According to r2SCAN+U+rVV10, Cs2FeCl4 in I4/mmm has a net magnetic moment of 0.00 μB/atom.